{"compound": "amorphous Ga-Zn oxide (Ga:Zn = 5:1)", "system": "H atom (neighbours Ga at 1.52 Å (which has 3 O); nearest O at 2.62 and 2.70 Å) at an O vacancy holding one H (charge 0; as H on metal; the missing O was bonded to 3 Ga; nearest metals Ga at 1.5 Å, Ga at 2.9 Å, Ga at 3.1 Å, Ga at 3.2 Å and Ga at 3.3 Å)", "method": "LAK on r2SCAN geometries", "remark": "a learned potential made the glass; this form is never the stable one in HSE06", "s contribution to the local spin moment in the PAW sphere [electrons]": 0.000}
{"compound": "low-density amorphous InGaZnO4 (5.24 g/cm³)", "system": "In atom (neighbours O at 2.05, 2.10, 2.13, 2.18 and 2.19 Å; nearest metal Zn at 2.99 Å; 4.66 Å from the defect) at an O vacancy holding one H (charge 0; as H on metal; the missing O was bonded to 2 In and 1 Ga; nearest metals Ga at 1.9 Å, In at 2.3 Å, In at 2.4 Å, In at 2.9 Å and Ga at 3.2 Å)", "method": "LAK on r2SCAN geometries", "remark": "a learned potential made the glass; this form is never the stable one in HSE06", "s contribution to the local spin moment in the PAW sphere [electrons]": 0.003, "atomic p spin population (PAW sphere) [electrons]": 0.000, "spin-up minus spin-down d occupation in the atom's PAW sphere [electrons]": 0.000}
{"compound": "amorphous In-Ga oxide (In:Ga = 1:2)", "system": "Ga atom (neighbours O at 1.82, 1.89 and 1.89 Å; H at 1.58 Å; nearest metal In at 2.87 Å; 1.58 Å from the defect) at an O vacancy holding one H (charge 0; as H on metal; the missing O was bonded to 1 In and 2 Ga; nearest metals Ga at 1.8 Å, Ga at 1.9 Å, In at 2.5 Å, In at 3.3 Å and Ga at 3.4 Å)", "method": "r2SCAN", "remark": "a learned potential made the glass; this form is never the stable one in HSE06", "s contribution to the local spin moment in the PAW sphere [electrons]": 0.034, "atomic p spin population (PAW sphere) [electrons]": 0.036, "spin-up minus spin-down d occupation in the atom's PAW sphere [electrons]": 0.002}
{"compound": "amorphous In-Ga-Zn-O (In:Ga:Zn = 1:2:1)", "system": "H atom (neighbours Zn at 1.80 Å (which has 4 O), In at 1.97 Å (5 O), In at 2.34 Å (5 O); nearest O at 2.27 and 2.35 Å) at an O vacancy holding one H (charge 0; as H on metal; the missing O was bonded to 1 In, 2 Ga and 1 Zn; nearest metals Ga at 1.8 Å, In at 1.9 Å, Zn at 2.6 Å, Ga at 2.6 Å and In at 3.6 Å)", "method": "HSE06 on r2SCAN geometries", "remark": "a learned potential made the glass; this form is never the stable one in HSE06", "s contribution to the local spin moment in the PAW sphere [electrons]": 0.026}